With HSE, we obtain for Pt4Ni3Pd3Cu2 (space group I4/mmm) (remark: doubtful) a net moment of 0.40 μB/atom.
Calculations on In_Ni^{0} (next to 4 In and 8 Ni) in Ni6InGa (space group P4/mmm, no. 123) (simulation box of 32 atoms) with r²SCAN yield a density of states within about 0.4 eV of the Fermi level of 0.643 states/eV per atom, a spin polarisation near the Fermi level of -41.56 %, a net spin moment of the cell of 5.102 μB and a largest spin moment on one atom of 0.455 μB.
With rev-vdW-DF2, we obtain for a neutral Sn-on-Hf antisite (site 1 of 2) in Hf2Sn2S3Se5 (space group P3m1) (36-atom cell, from the pure elements) a defect formation energy of 3.78 eV.
Calculations on H_i^{0} in CsVF3 (space group Pm-3m, no. 221) (supercell size: 30 atoms, reference: pure elements) with r2SCAN+rVV10 yield a defect formation energy of 2.17 eV.
With GGA-PBEsol, we obtain for the (001) facet of ReTe2 (space group Pa-3, no. 205) (thickness t = 9.8 Å) a density of states within about 0.2 eV of the Fermi level of 0.561 states/eV per atom.
Calculations on V_N^{0} (site 2 of 2) in ScTi5N6 (space group C2/m, no. 12) (simulation box of 36 atoms) with GGA-PBEsol yield a density of states within about 0.4 eV of the Fermi level of 0.378 states/eV per atom.
Calculations on N substituting for C (next to 3 Ge and 1 Si) in Ge3SiC (space group Cm) (1 in 6) with GGA-PBEsol yield a density of states within about 0.4 eV of the Fermi level of 0.117 states/eV per atom.
With r²SCAN, we obtain for Al_C^{0} in Al2C (space group P6_3/mmc, no. 194) (C-rich environment, 54 atoms per supercell) a defect formation energy of 6.54 eV.
With HSE, we obtain for the (100) facet of LaRhGa3 (space group I4mm, no. 107) (thickness t = 6.4 Å) a theoretical band gap of 0.00 eV.
Calculations on the (001) surface of SrMg2Pt (space group Cmcm) (12.2 Å film) with HSE (remark: doubtful: it includes the strain energy of another functional's geometry) yield a surface energy of 0.72 J/m2.
Calculations on the (110) facet of K2LiInAs2 (space group Cmce, no. 64) (thickness t = 14.8 Å) with HSE12s yield a theoretical band gap of 1.28 eV.
Calculations on a neutral Au-on-Ca antisite in CaAuAl (space group P31m) (27-atom cell) with r²SCAN yield a mean outward shift of the defect site's first shell of neighbours of -0.068 Å and a largest shift of a host atom of 0.326 Å.
With r2SCAN-L, we obtain for Cu4Ge (space group I4/m, no. 87) a density of states within about 0.4 eV of the Fermi level of 0.273 states/eV per atom.
Calculations on LaCuHf2N4 (space group Cmcm, no. 63) with vdW-DF-cx (remark: doubtful: it includes the strain energy of another functional's geometry) yield an energy of formation of -1.69 eV/atom.
With DFT-LDA, we obtain for a neutral Ti-on-Ta antisite (site 1 of 2) in TiTaC (space group R3m) (24-atom cell) a density of states within about 0.4 eV of the Fermi level of 0.667 states/eV per atom.
With GGA-PBEsol, we obtain for EuCuAuGe2 (space group F222) a theoretical band gap of 0.00 eV.
With GGA-PBEsol, we obtain for the (100) facet of SrPdAuAs2 (space group P4/nmm, no. 129) (thickness t = 4.5 Å) (remark: doubtful) a density of states within about 0.2 eV of the Fermi level of 0.370 states/eV per atom.
With HSE, we obtain for a film, in (10-11) orientation, of Fe3Ga2 (thickness ≈ 8 Å, Cu substituted for the outermost Fe) (remark: doubtful) a work function of 4.34 eV.
Calculations on CoPd2 (space group C2/m, no. 12) with PET-OMat-S (machine-learned potential) yield an energy of formation of 0.01 eV/atom.
Calculations on the (10-10) facet of Ti3Ni3Ge2Si (space group P-62m, no. 189) (thickness t = 10.7 Å) with PET-OMat-S (machine-learned potential) yield a surface energy of 2.03 J/m2.
Calculations on N_O in a sheet of OsTlOCl4 (site fraction 1/4) with DFT-LDA yield a work function of 6.59 eV.
With r²SCAN, we obtain for Zr3N2 (space group R-3c, no. 167) a lattice constant a of 5.649 Å, a lattice constant c of 15.71 Å, a density of 6.922 g/cm³, a mean distance to the nearest neighbour of 2.267 Å and a shortest distance between two atoms of 2.267 Å.
With GGA-PBEsol, we obtain for a neutral Y vacancy in Y2GaSnGe (space group P21/m) (30-atom cell) a mean outward shift of the defect site's first shell of neighbours of -0.015 Å and a largest shift of a host atom of 0.159 Å.
Calculations on Ta2MnFe7Cd2 (space group Pm, no. 6) with MACE-MPA-0 (machine-learned potential) yield a transverse speed of sound in a polycrystal of 2.700 km/s and an elastic Debye temperature of 376.6 K.
Calculations on the (100) facet of Zr2IrPtSi2 (space group Pmn2_1, no. 31) (thickness t = 5.8 Å) with r2SCAN+rVV10+SOC yield a work function of 4.46 eV.
Calculations on Cu_i^{0} in YScIn2N4 (space group C2/m, no. 12) (supercell size: 32 atoms, reference: pure elements) with DFT-LDA (remark: doubtful: it includes the strain energy of another functional's geometry) yield a defect formation energy of 3.61 eV.
Calculations on Sc6Se5S (space group C2/m) with SevenNet-l3i5 (machine-learned potential) yield a lowest optical phonon at the zone centre (negative if imaginary) of 50.58 cm⁻¹.
Calculations on Si_Ge in Ca3Ru4Ge4 (space group I-43m, no. 217) (site fraction 1/12) with PET-OMat-S (machine-learned potential) yield a substitution energy of -0.42 eV.
Calculations on Sr_Al^{0} in SrAl2S4 (space group Cccm, no. 66) (supercell size: 28 atoms, reference: pure elements) with SOGGA (remark: doubtful: it includes the strain energy of another functional's geometry) yield a defect formation energy of 0.91 eV.
Calculations on K_Sr (12-fold site) in n = 2 Ruddlesden–Popper Sr3Ti2O7 (site fraction 1/6) with r²SCAN yield a net spin moment of the cell of 0.998 μB and a largest spin moment on one atom of 0.184 μB.
Calculations on the (110) facet of Fe3CoNi (space group P4mm, no. 99) (thickness t = 5.2 Å) with GGA-PBEsol yield a surface energy of 2.78 J/m2.
Calculations on Pd substituting for As in Cu3AsS4 (space group Pmn21) (1 in 4) with r2SCAN+D3(BJ) yield a theoretical gap between filled and empty levels of 0.000 eV.